First-principles data

* rutile-phase TiO2 containing 2 Nd in place of Ti and 1 vacant O site per 16 formula units, lowest arrangement found, stress-free, space group P1, the ideal rutile cell's axes a ≤ b: DFT-PBEsol (remark: the same calculation in r2SCAN+rVV10 missed its lab check; the rutile cell is partly reconstructed; the rutile cell can't hold a distortion that may lower it; the cell is polar, so this may be a frozen ferroelectric's response; undoped rutile TiO2 comes out much too soft) soft phonon frequency for polarization along a 198 1/cm, soft-mode frequency (E ∥ b) 205 1/cm, soft-mode wavenumber along c 64 1/cm, soft-mode dielectric strength normalised to the sum over all polar phonons (E ∥ a) 0.13, b-axis soft-mode contribution normalized to the b-axis ionic dielectric constant 0.12, proportion of the ionic dielectric response along c arising from the soft phonon 0.15